formula & case & functional & closest vanadium–carbon distance, charge state +1 [Å] & displacement of V from the lattice site in charge state +1 [Å] & closest vanadium–carbon distance, charge state 0 [Å] & displacement of V from the lattice site in charge state 0 [Å] & closest vanadium–carbon distance, charge state -1 [Å] & displacement of V from the lattice site in charge state -1 [Å] \\
\hline
3C-carborundum & vanadium substitutional on Si & DD-RSH-CAM & 1.90 & 0.00 & 1.96 & 0.00 & 2.02 & 0.00 \\